Calculations on aluminum atom replacing molybdenum next to a missing sulfur atom in a free-standing 2H-MoS₂ monolayer with HSE06 (remark: such sites, shapes and spins missed their lab check) yield a shortest Al–S interatomic distance at charge +1 of 2.28 Å, a q_Bader(Al), charge state +1 of 2.33 e, a net spin magnetic moment (q = 0) of 1 μB, a shortest Al–S interatomic distance at charge 0 of 2.29 Å, a q_Bader(Al), charge state 0 of 2.34 e and a net spin magnetic moment (q = -1) of 0.0 μB. With r²SCAN, we obtain for Al replacing Zn (Al_Zn) in ordered ZnSe₀.₂₅S₀.₇₅ (P4̄3m) (alloy with an ordered atomic arrangement) a distance between Al and its nearest neighbor S in the +1 charge state of 2.28 Å and a Δr(Al) from the lattice site, q = +1 of 0.02 Å.